Computed values

DFT-r2SCAN predicts that MgIr4Al3 (space group P4/mmm, no. 123) (remark: metallic, and in good metals electrons carry most of the heat) has a Pugh's ratio B/G of 1.67, a speed of longitudinal sound waves of 5.56 km s⁻¹, a sound velocity v_T (shear mode) of 3.21 km s⁻¹, a Debye-averaged speed of sound of 3.56 km s⁻¹, a T_D of 444 K and a minimum lattice thermal conductivity κ_min of 1.2 W m-1 K-1.
DFT-r2SCAN gives In2S3 (space group R-3c) a Pugh's ratio B/G of 3.01, a speed of longitudinal sound waves of 4.97 km s⁻¹, a sound velocity v_T (shear mode) of 2.38 km s⁻¹, a Debye-averaged speed of sound of 2.68 km s⁻¹, a T_D of 283 K and a minimum lattice thermal conductivity κ_min of 0.68 W m-1 K-1.
DFT-r2SCAN gives SrAu2In (space group P6_3/mmc, no. 194) (remark: metallic, and in good metals electrons carry most of the heat) a Pugh's ratio B/G of 2.23, a speed of longitudinal sound waves of 2.77 km s⁻¹, a sound velocity v_T (shear mode) of 1.47 km s⁻¹, a Debye-averaged speed of sound of 1.64 km s⁻¹, a T_D of 168 K and a minimum lattice thermal conductivity κ_min of 0.37 W m-1 K-1.
DFT-r2SCAN gives strontium orthogermanate (space group Ama2, no. 40) a Pugh's ratio B/G of 2.22, a speed of longitudinal sound waves of 5.11 km s⁻¹, a sound velocity v_T (shear mode) of 2.71 km s⁻¹, a Debye-averaged speed of sound of 3.03 km s⁻¹, a T_D of 362 K and a minimum lattice thermal conductivity κ_min of 0.94 W m-1 K-1.
r²SCAN+U gives Ba2CuZnFe2F14 (space group C2/c, no. 15) a Pugh's ratio B/G of 2.78, a speed of longitudinal sound waves of 4.30 km s⁻¹, a sound velocity v_T (shear mode) of 2.12 km s⁻¹, a Debye-averaged speed of sound of 2.38 km s⁻¹, a T_D of 300 K and a minimum lattice thermal conductivity κ_min of 0.85 W m-1 K-1.
DFT-r2SCAN predicts that Ti2Fe3Ga (space group P6_3/mmc, no. 194) (remark: metallic, and in good metals electrons carry most of the heat) has a Pugh's ratio B/G of 1.66, a speed of longitudinal sound waves of 6.10 km s⁻¹, a sound velocity v_T (shear mode) of 3.52 km s⁻¹, a Debye-averaged speed of sound of 3.91 km s⁻¹, a T_D of 489 K and a minimum lattice thermal conductivity κ_min of 1.3 W m-1 K-1.
DFT-r2SCAN gives Dy2Fe12P7 (space group Pm, no. 6) (remark: metallic, and in good metals electrons carry most of the heat) a Pugh's ratio B/G of 1.65, a speed of longitudinal sound waves of 5.51 km s⁻¹, a sound velocity v_T (shear mode) of 3.19 km s⁻¹, a Debye-averaged speed of sound of 3.54 km s⁻¹, a T_D of 450 K and a minimum lattice thermal conductivity κ_min of 1.2 W m-1 K-1.
DFT-r2SCAN predicts that NbFe4Ga (space group F-43m, no. 216) (remark: metallic, and in good metals electrons carry most of the heat) has a Pugh's ratio B/G of 1.82, a speed of longitudinal sound waves of 5.81 km s⁻¹, a sound velocity v_T (shear mode) of 3.27 km s⁻¹, a Debye-averaged speed of sound of 3.64 km s⁻¹, a T_D of 459 K and a minimum lattice thermal conductivity κ_min of 1.2 W m-1 K-1.